Within optB88-vdW//rev-vdW-DF2, CH3CH2I(ads) → CH3CHI(ads) + H(ads) on Ir(111) with 1.9 nm⁻² of preadsorbed hexafluoroacetylacetonate (1.61 nm² cell, hfac: hexafluoroacetylacetonate) (remark: not checked against measurements) is found to have a ΔE_r (each adsorbed species calculated separately) of 0.27 eV.
Within rev-vdW-DF2, the reaction HCOOH* → HCOO* + H* on Rh(211) precovered with 1.7 (EtCp) per nm² (1.78 nm² cell) (remark: not checked against measurements) is found to have a ΔE_r (each adsorbed species calculated separately) of -0.91 eV.
The reaction O-H* + O-NbF4* → (O)2NbF3* + HF (later ligand exchange; following O-H* + NbF5 → O-NbF4* + HF; the grafted Nb is bonded to one O and one OH of the surface) on amorphous SiO2 surface with an OH density of 4.1 nm⁻² (1.45 nm² cell) was studied in r2SCAN+rVV10 (remark: not checked against measurements; one patch of a glass that a learned potential made), where its reaction energy to the separated products equals 1.46 eV, its reaction energy to separated products at the most favourable site found equals 1.16 eV, its energy of reaction to the adsorbed products (desorption not included) equals 1.12 eV and its energy needed to release the adsorbed product into the gas phase equals 0.34 eV.